## InAlP2 (P-4m2) with Si on 12.5% of the Al sites (1.4×10²¹ cm⁻³), ordered alloy, periodic array of neutral dopants, at the undoped r2SCAN lattice, no spin-orbit coupling
HSE06 on r2SCAN geometries results
remark: not checked against measurements
energy of the conduction valley at 0.21 along Γ→Z above the CBM, undoped host: 0.135 eV
shift on doping of the conduction valley located 0.21 of the way from Γ to Z relative to the conduction band minimum: -0.054 eV
undoped-host energy of the conduction-band valley at R measured from the conduction band minimum: 0.323 eV
Δ(ER − E_CBM) of the conduction valley at R on doping: 0.005 eV

## InAlP2 (P-4m2) with Be on 6.25% of the Al sites (6.8×10²⁰ cm⁻³), ordered alloy, periodic array of neutral dopants, at the undoped r2SCAN lattice, no spin-orbit coupling
TASK on r2SCAN geometries results
remark: not checked against measurements
energy of the conduction valley at 0.21 along Γ→Z above the CBM, undoped host: 0.108 eV
shift on doping of the conduction valley located 0.21 of the way from Γ to Z relative to the conduction band minimum: -0.015 eV
undoped-host energy of the conduction-band valley at R measured from the conduction band minimum: 0.103 eV
Δ(ER − E_CBM) of the conduction valley at R on doping: -0.039 eV

## InAlP2(P-4m2):C_P 6.25%, 1.4×10²¹ cm⁻³, neutral dopants arranged periodically in an ordered alloy, fixed undoped r2SCAN cell, without spin-orbit interaction
LAK on r2SCAN geometries results
remark: not checked against measurements
energy of the conduction valley at 0.21 along Γ→Z above the CBM, undoped host: 0.137 eV
shift on doping of the conduction valley located 0.21 of the way from Γ to Z relative to the conduction band minimum: -0.057 eV
undoped-host energy of the conduction-band valley at R measured from the conduction band minimum: 0.324 eV
Δ(ER − E_CBM) of the conduction valley at R on doping: -0.080 eV

## InAlP2:S (space group P-4m2) with S substituting 3.12% of P, [S_P] = 6.8×10²⁰ cm⁻³, neutral dopants arranged periodically in an ordered alloy, fixed undoped r2SCAN cell, without spin-orbit interaction
LAK on r2SCAN geometries results
remark: not checked against measurements
energy of the conduction valley at 0.21 along Γ→Z above the CBM, undoped host: 0.137 eV
shift on doping of the conduction valley located 0.21 of the way from Γ to Z relative to the conduction band minimum: -0.006 eV
undoped-host energy of the conduction-band valley at R measured from the conduction band minimum: 0.323 eV
Δ(ER − E_CBM) of the conduction valley at R on doping: -0.067 eV